Calculated properties

Q: What does HSE06 give for triclinic Li₄CdGe₂Te₂Se₅ (P1)?
A: The calculated band gap Eg is 2.48 eV.

Task: estimate the r2SCAN result for orthorhombic TaNb₃C₄ (Cmmm).
Answer: rigidity modulus 219 GPa and Young's modulus 535 GPa

Task: estimate the r2SCAN result for rhombohedral Sc₄Ti₃WN₈ (R3̄m).
Answer: mean atomic volume 10.3 Å³ per atom

Q: What does r2SCAN+rVV10 give for triclinic HfGe₈Si₃Se₂₄ (P1)?
A: The calculated density is 4.68 g/cm³, the energy relative to the most stable decomposition products is 42 meV per atom and the energy of cohesion is 3.70 eV per atom.

Task: estimate the r2SCAN result for tetragonal Sm₅Pt₂Pb (I4/mcm) (remark: 4f moments left out).
Answer: maximum local moment m_max 0.04 μ_B, magnetization 0.03 T and Fermi-level spin polarization magnitude 9 %

Task: estimate the r2SCAN+D4 result for triclinic TiVO₄F·H₂O (P1).
Answer: rigidity modulus 31 GPa and Young's modulus 76 GPa

Q: What does HSE06 give for trigonal Mg(OH)F (P3̄m1)?
A: The calculated band gap Eg is 7.15 eV.

Q: What does r2SCAN+D4 give for monoclinic Bi₂SF₄ (Cm)?
A: The calculated density is 7.20 g/cm³ and the energy relative to the most stable decomposition products is 106 meV per atom.